Computed values

c-sodium thioantimonate was studied in PBE+D4, where its heat of formation equals -0.82 eV per atom.
ordered Zn0.1Cd0.1Hg0.8S (C222, #21) was studied in DFT-HSE06, where its calculated VBM–CBM gap equals 0.68 eV.
Within DFT-PBE, the cadmium selenide(11-20) surface (P6_3/mmc, #194) (slab thickness = 8.1 Å) is found to have a calculated VBM–CBM gap of 0.97 eV. In the lab, bulk CdSe (phase not stated) shows a band gap of 1.74 eV (bulk, direct).
WGeSi (I4mm, #107) was studied in DFT-PBE, where its elastic stiffness c13 equals 93.90 GPa, its elastic stiffness c33 equals 418.0 GPa and its elastic stiffness c44 equals 164.7 GPa.
Bi substituting for S (site 2 of 2) in BaSrS2O6 (Pm) (12.5% Bi) was studied in DFT (LDA), where its maximum local spin moment equals 0.173 μ_B.
Within DFT-PBE, the ordered MoAs0.5P0.5(100) surface (Pmn2_1, #31) (slab thickness = 9.9 Å) is found to have an avg. NN distance rNN of 2.435 Å, a distance between the top and bottom atomic planes of the slab of 8.604 Å and a shortest interatomic distance of 2.322 Å.
Within DFT-r2SCAN, the tetragonal yttrium dicarbide(100) surface (slab thickness = 9.1 Å) is found to have a work function of 3.06 eV.
Within MS2, alpha-cristobalite silica (remark: doubtful: it includes the strain energy of another functional's geometry) is found to have a heat of formation of -2.92 eV per atom. Measurements on SiO2 (P41212) find a formation enthalpy of -908.35 kJ/mol (α cristobalite, 298 K).
Al2Ga4P3As3 (P1, #1) was studied in DFT-PBEsol, where its polycrystalline longitudinal elastic wave velocity vl equals 5.749 km s⁻¹, its speed of sound (shear waves, polycrystal) equals 3.305 km s⁻¹ and its ΘD (elastic) equals 393.4 K.
Within DFT-PBEsol, melilite-type La2Si3N4O3 is found to have a lattice parameter along the a axis of 7.771 Å, a c of 5.103 Å, a D_calc of 5.023 g/cm³, an avg. NN distance rNN of 1.818 Å and a shortest interatomic distance of 1.653 Å. When La2Si3N4O3 (P-421m) is measured, a = 7.89, c = 5.11 Å.
Within DFT (LDA), ordered In0.375Ga0.5Al0.125N (Pm, #6) (remark: doubtful: it includes the strain energy of another functional's geometry) is found to have a heat of formation of -0.77 eV per atom.
Within DFT-PBEsol, the SnGe4C(11-20) surface (P3m1, #156) (slab thickness = 7.7 Å) is found to have a density of states within about 0.2 eV of the Fermi energy of 0.332 states/eV per atom.